formula & space group & system & method & remark & result \\
\hline
rhombohedral Pt3Te5Se & R3 & - & r2SCAN+D3(BJ) & doubtful & density of states within about 0.2 eV of the Fermi level 0.397 states/eV per atom \\
monoclinic In4NSbPAs & Cm & +0.75% uniaxial strain along [010] & GGA-PBEsol & - & computed band gap 0.0 eV \\
MgCdPb2P4 & I-4 & - & GGA-PBEsol & - & energy of formation 0.0 eV per atom \\
MgPt4PdSb & P4/mmm & - & GGA-PBEsol & - & bulk modulus 186 GPa \\
trigonal CaCo2O6 & P-31m & +0.75% uniaxial strain along [11-20] & r²SCAN & - & computed band gap 0.0 eV \\
tetragonal La2CuGaAl6 & P4mm & - & GGA-PBEsol & - & shear modulus (Hill average) 50.57 GPa; Young's modulus (Hill average) 125.8 GPa; elastic constant C11 138.9 GPa; elastic constant C12 42.54 GPa; elastic constant C13 60.04 GPa; elastic constant C33 134.2 GPa \\
tetragonal RbLi2BN2 & I4/mmm & - & GGA-PBEsol & - & elastic constant C13 29.16 GPa; elastic constant C33 107.5 GPa; elastic constant C44 25.78 GPa; Poisson's ratio (Hill average) 0.273; longitudinal speed of sound in a polycrystal 5.587 km/s; transverse speed of sound in a polycrystal 3.120 km/s \\
tetragonal ScMn2Si2 & I4/mmm & - & r²SCAN & doubtful; without LO-TO splitting & top optical phonon 432 cm⁻¹ \\
trigonal MgCdS2 & P3m1 & - & r2SCANh & doubtful: it includes the strain energy of another functional's geometry & energy relative to the P-4m2 structure -0.13 meV/atom \\
rhombohedral K2TlAsF6 & R3 & - & MS-PBEl & - & energy of formation -2.2 eV per atom \\
Mg2LaZn2 & I4/mmm & -3% biaxial strain in the (110) plane & GGA-PBEsol & doubtful & energy relative to the unstrained cell 12.98 meV/atom \\
In2Ga2TiN5 & R3m & - & r²SCAN & - & volume 13 Å³ per atom \\